Simulation summary

## TiInTl3GeO10 (Pm, No. 6)
HSE results
calculated VBM–CBM gap: 1.9 eV

## La2Ba3GeS4 (Cm, No. 8)
HSE results
calculated VBM–CBM gap: 0.5 eV

## Al7LiO2N6 (P2/m, No. 10)
HSE results
calculated VBM–CBM gap: 5.3 eV

## Ca2SiSe4 (Pnma, No. 62)
HSE results
calculated VBM–CBM gap: 3.5 eV

## LiAl2SbTe2 (I-4m2)
HSE results
calculated VBM–CBM gap: 2.0 eV

## LaHo3(OH)12 (P-6)
HSE results
remark: 4f levels left out
calculated VBM–CBM gap: 5.4 eV

## InRbO2 (R-3m, No. 166)
HSE results
calculated VBM–CBM gap: 3.6 eV

## ordered Ba0.5Sr0.5O (R-3m, No. 166)
DD-RSH-CAM with spin-orbit coupling results
calculated VBM–CBM gap: 5.3 eV

## GeNb2Te4 (P21/c, No. 14)
HSE results
calculated VBM–CBM gap: 0.2 eV

## Sb2Te3 (P-3c1)
HSE results
calculated VBM–CBM gap: 0.8 eV
lab value: Sb2Te3 (phase not stated): band gap 0.3 eV (thermal gap, slowly crystallized samples; zero gap also reported)

## Be2GeSiAs4 (Pc, No. 7)
r2SCAN+rVV10 results
calculated VBM–CBM gap: 0.7 eV

## Al2YLaO6 (Pbcm, No. 57)
HSE results
calculated VBM–CBM gap: 6.3 eV

## HfAg2O3 (C2/m, No. 12)
HSE results
calculated VBM–CBM gap: 2.7 eV

## BeCu2SiTe4 (I-4, No. 82)
HSE results
calculated VBM–CBM gap: 1.4 eV

## AlAgCa3As2Se2 (P2/m, No. 10)
HSE results
calculated VBM–CBM gap: 1.5 eV

## thortveitite-type scandium digermanate
HSE results
calculated VBM–CBM gap: 6.3 eV

## RhSnF7 (Pnna)
HSE results
calculated VBM–CBM gap: 3.8 eV

## TcLa15O15Se4S8F (Pm, No. 6)
r²SCAN results
calculated VBM–CBM gap: 1.2 eV

## ordered W1.5Mo0.5S7 (P3m1, No. 156)
r2SCAN+rVV10 results
calculated VBM–CBM gap: 1.2 eV

## Pt4Al (I4/m)
r²SCAN results
calculated VBM–CBM gap: 0.0 eV

## SnGaTi2C (R3m, No. 160)
r²SCAN results
calculated VBM–CBM gap: 0.0 eV

## Ti2HfCN2 (P-3m1, No. 164)
r²SCAN results
calculated VBM–CBM gap: 0.0 eV

## nickel(II) stannate (NiSnO3) (Ibca, No. 73)
HSE results
calculated VBM–CBM gap: 2.9 eV

## cuprous tetrafluoroborate (CuBF4) (I-4, No. 82)
HSE results
calculated VBM–CBM gap: 3.8 eV